Calculated properties

* gaseous CrO2I2⁺, doublet, rearranged, cation of: diiododioxochromium: ωB97X-D3(BJ) E_ZPE 0.222 eV, harmonic wavenumber of the lowest-frequency vibration 76 cm⁻¹, maximum harmonic vibrational wavenumber 1138 cm⁻¹
* gaseous AsHCl2, name: dichloroarsine: ωB97X-D3(BJ) E_ZPE 0.300 eV
* gaseous LuOCl⁺, doublet, cation of: chlorooxolutetium: ωB97X-D3(BJ) E_ZPE 0.072 eV
* gaseous AlH3(NEtMe2)⁺, doublet, cation of: (ethyldimethylamine)trihydridoaluminium (DMEAA): ωB97X-D3(BJ) E_ZPE 4.664 eV
* gaseous ZrCl3(NEt2), name: trichloro(diethylamido)zirconium: ωB97X-D3(BJ) E_ZPE 3.908 eV
* gaseous SeO2Cl⁻, singlet, anion of: chlorodioxoselenium: ωB97X-D3(BJ) E_ZPE 0.188 eV
* gaseous Co(SiCl3)(CO)3⁻, doublet, anion of: tricarbonyl(trichlorosilyl)cobalt: ωB97X-D3(BJ) E_ZPE 0.834 eV
* gaseous MoCpCl, name: chloro(cyclopentadienyl)molybdenum: ωB97X-D3(BJ) E_ZPE 2.312 eV